{"compound": "trigonal Ag2CuSn", "space_group": "P3m1, No. 156", "method": "GGA-PBE", "E_f [eV/atom]": 0.15}
{"compound": "Cd4SeSTe2", "space_group": "P4/mmm", "method": "DFT-LDA", "E_f [eV/atom]": -0.33}